{"compound": "free pair of neutral cesium and tungsten atoms", "system": "lowest-energy electronic solution found, classical scattering integral over the repulsive part of the pair potential, energy as E_CM", "method": "scalar-relativistic r2SCAN", "remark": "not checked against measurements", "MTCS at 100 eV [Å²]": 5.91, "MTCS at 300 eV [Å²]": 3.81, "MTCS at 1000 eV [Å²]": 2.17, "MTCS at 3000 eV [Å²]": 1.22}
{"compound": "free pair of neutral fluorine and scandium atoms", "system": "lowest-energy electronic solution found, classical scattering integral over the repulsive part of the pair potential, energy as E_CM", "method": "scalar-relativistic Hartree-Fock", "remark": "not checked against measurements", "MTCS at 100 eV [Å²]": 2.23, "MTCS at 300 eV [Å²]": 1.28, "MTCS at 1000 eV [Å²]": 0.615, "MTCS at 3000 eV [Å²]": 0.250}
{"compound": "free pair of neutral scandium and bromine atoms", "system": "lowest-energy electronic solution found, classical scattering integral over the repulsive part of the pair potential, energy as E_CM", "method": "scalar-relativistic CCSD(T)", "remark": "not checked against measurements; less sure, as one determinant describes the pair poorly", "MTCS at 100 eV [Å²]": 4.16, "MTCS at 300 eV [Å²]": 2.46, "MTCS at 1000 eV [Å²]": 1.20, "MTCS at 3000 eV [Å²]": 0.587}
{"compound": "an isolated pair of neutral Zn and Bi atoms", "system": "lowest electronic state found, classical scattering by the repulsive part of the potential, by centre-of-mass energy", "method": "scalar-relativistic ωB97M-V", "remark": "not checked against measurements", "MTCS at 100 eV [Å²]": 4.83, "MTCS at 300 eV [Å²]": 3.14, "MTCS at 1000 eV [Å²]": 1.78, "MTCS at 3000 eV [Å²]": 0.984}
{"compound": "free pair of neutral chlorine and mercury atoms", "system": "lowest-energy electronic solution found, classical scattering integral over the repulsive part of the pair potential, energy as E_CM", "method": "scalar-relativistic ωB97M-V", "remark": "not checked against measurements", "MTCS at 100 eV [Å²]": 4.37, "MTCS at 300 eV [Å²]": 2.71, "MTCS at 1000 eV [Å²]": 1.48, "MTCS at 3000 eV [Å²]": 0.759}
{"compound": "an isolated pair of neutral S and Pt atoms", "system": "lowest electronic state found, classical scattering by the repulsive part of the potential, by centre-of-mass energy", "method": "scalar-relativistic PBE0", "remark": "not checked against measurements", "MTCS at 100 eV [Å²]": 3.96, "MTCS at 300 eV [Å²]": 2.56, "MTCS at 1000 eV [Å²]": 1.39, "MTCS at 3000 eV [Å²]": 0.712}
{"compound": "free pair of neutral zinc and tantalum atoms", "system": "lowest-energy electronic solution found, classical scattering integral over the repulsive part of the pair potential, energy as E_CM", "method": "scalar-relativistic LDA", "remark": "not checked against measurements", "MTCS at 100 eV [Å²]": 4.29, "MTCS at 300 eV [Å²]": 2.76, "MTCS at 1000 eV [Å²]": 1.60, "MTCS at 3000 eV [Å²]": 0.901}
{"compound": "free pair of neutral technetium and tungsten atoms", "system": "lowest-energy electronic solution found, classical scattering integral over the repulsive part of the pair potential, energy as E_CM", "method": "scalar-relativistic MP2", "remark": "not checked against measurements; less sure, as one determinant describes the pair poorly; far from CCSD(T), as second order isn't enough", "MTCS at 100 eV [Å²]": 4.58}
{"compound": "free pair of neutral chlorine and selenium atoms", "system": "lowest-energy electronic solution found, classical scattering integral over the repulsive part of the pair potential, energy as E_CM", "method": "scalar-relativistic Hartree-Fock", "remark": "not checked against measurements", "MTCS at 100 eV [Å²]": 3.85, "MTCS at 300 eV [Å²]": 2.24, "MTCS at 1000 eV [Å²]": 1.09, "MTCS at 3000 eV [Å²]": 0.521}
{"compound": "free pair of neutral chromium and rhenium atoms", "system": "lowest-energy electronic solution found, classical scattering integral over the repulsive part of the pair potential, energy as E_CM", "method": "scalar-relativistic r2SCAN", "remark": "not checked against measurements", "MTCS at 100 eV [Å²]": 3.84, "MTCS at 300 eV [Å²]": 2.57, "MTCS at 1000 eV [Å²]": 1.52, "MTCS at 3000 eV [Å²]": 0.835}
{"compound": "free pair of neutral ruthenium and palladium atoms", "system": "lowest-energy electronic solution found, classical scattering integral over the repulsive part of the pair potential, energy as E_CM", "method": "scalar-relativistic MP2", "remark": "not checked against measurements; less sure, as one determinant describes the pair poorly", "MTCS at 100 eV [Å²]": 4.61, "MTCS at 300 eV [Å²]": 3.06, "MTCS at 1000 eV [Å²]": 1.81, "MTCS at 3000 eV [Å²]": 0.994}
{"compound": "free pair of neutral arsenic and cadmium atoms", "system": "lowest-energy electronic solution found, classical scattering integral over the repulsive part of the pair potential, energy as E_CM", "method": "scalar-relativistic PBE0", "remark": "not checked against measurements", "MTCS at 100 eV [Å²]": 4.54, "MTCS at 300 eV [Å²]": 2.93, "MTCS at 1000 eV [Å²]": 1.63, "MTCS at 3000 eV [Å²]": 0.851}